r²SCAN+rVV10 gives HgPSe₂S [P1̄] a mean Bader charge (Hg) of 0.47 e, a mean Bader charge (P) of 0.89 e, a mean Bader charge (Se) of -0.26 e and a mean Bader charge (S) of -0.83 e.

DFT-r2SCAN predicts that Y₈CP₃S₄ [R3̄m] has an electrons per atom (filled shells, Y 4d) of 2.0, an electrons per atom (filled shells, C 2p) of 3.4, a band centre from the Fermi level (filled shells, C 2p) of -2.14 eV, an electrons per atom (filled shells, P 3p) of 3.9, a band centre from the Fermi level (filled shells, P 3p) of -3.27 eV and an electrons per atom (filled shells, S 3p) of 4.7.

DFT-r2SCAN gives ZrTaSn [P4/nmm] a mean Bader basin volume (Zr) of 17.2 Å³, a mean Bader basin volume (Ta) of 18.8 Å³ and a mean Bader basin volume (Sn) of 27.4 Å³.

r²SCAN+rVV10 gives InAl4Te7 [Pmn21] an electron density of states mass of 2.7 m_e, an effective density of conduction states at 300 K of 1.1e+20 per cm³, a distance to the next conduction band of its spin of 0.00 eV, a hole mass of 3.2 m_e, a hole density of states mass of 3.9 m_e and an effective density of valence states at 300 K of 1.9e+20 per cm³.